Computed values

According to r2SCAN meta-GGA, strontium gallium tantalate (Sr2GaTaO6) (space group I4/m) has a gap slope with pressure of 17.5 meV/GPa, a calculated gap slope with log volume of -3.15 eV, a calculated least direct gap slope with log volume of -3.15 eV and a hydrostatic bulk modulus of 180 GPa.

At the r2SCAN meta-GGA level, PbCsBO3 (space group P213) shows a gap slope with pressure of -27.8 meV/GPa, a calculated gap slope with log volume of 0.51 eV and a hydrostatic bulk modulus of 18.5 GPa.